Calculated properties

[r2SCAN] Ti4AgCu (P4/mmm, tetragonal), (110) surface plane, film thickness 8.2 Å (remark: doubtful: it includes the strain energy of another functional's geometry): surface energy = 2.1 J/m²
[PBE+D4] ordered RbBr0.5I0.5 (P4/mmm, tetragonal), (110) surface plane, film thickness 10.6 Å: ionization energy = 5.7 eV
[HSE06@PBE] Li9Bi2Sb (Immm, orthorhombic), (001) surface plane, film thickness 21.0 Å: calculated band gap = 1.1 eV
[PET-MAD-S 1.6+D3(BJ) (machine-learned potential)] BiSbSTe2 (R3m, rhombohedral), neutral Te self-interstitial, 35-atom cell, chemical potentials of the pure elements: formation energy = 2.0 eV
[LDA] ordered In0.5Ga0.25Al0.25P (P3m1, trigonal), (11-20) surface plane, film thickness 10.1 Å (remark: doubtful: it includes the strain energy of another functional's geometry): surface energy = 0.8 J/m²
[PBE] ordered MgGe0.5Si0.5N2 (Pc, monoclinic), O-for-N substitution (site 4 of 4), 1 in every 16 substituted: net spin moment of the cell = 1 μB, largest spin moment on one atom = 0.662 μB
[AM05] ZrNbO4 (P-4m2, tetragonal), neutral Nb vacancy defect, 24-atom host supercell: density of states within about 0.4 eV of the Fermi level = 0.250 states/eV per atom
[PBE] NiSn3O4, two-dimensional crystal (remark: doubtful): electron affinity = 4.4 eV